Crystal, Space group, Functional, Result
LiAl7Si2N10, Pca2_1, r2SCAN, splitting between the top two valence bands at the VBM 0.01 eV; smallest splitting between the lowest and next conduction bands near the conduction band minimum 0.33 eV; smallest energy separation to the next band among states near the valence band maximum 0.00 eV; absolute CBM offset between spin channels 0.00 eV; energy separation between the VBM and the opposite-spin valence band edge 0.00 eV
Mg2SbN3, C2/m, r2SCAN, V/N 10.7 Å³/atom
CaInAlS4, I-4, r2SCAN, ΔHf -1.38 eV per atom
Yb4Rh7P6, Im-3m, r2SCAN, ΔHf -1.11 eV per atom